Computed values

We ran G0W0 with spin-orbit coupling on Pb2Be2AsP3 [C2] and found that its theoretical band gap is 0.6 eV.

We ran r²SCAN with HSE06 band edges on Pt on CdZnTe2(110) (remark: this method failed a lab check: a barrier's change between two contacts on one III–V crystal; this method failed a lab check: a barrier's change between two nitrides or other such compounds on Si or Ge) and found that its electron barrier is 0.806 eV and its hole barrier is 0.671 eV.

We ran r²SCAN+rVV10 on InGaN2(100) [wurtzite (11-20)] on an Ag2SeO4(001) substrate and found that its work of separation is 1.27 J/m², its shortest distance across is 1.92 Å and its interface dipole is -0.247 eV.

When Ta2AlC(0001) on a BaO(100) substrate is calculated with r²SCAN+rVV10, the shortest distance across is 1.98 Å and the interface dipole is 4.29 eV.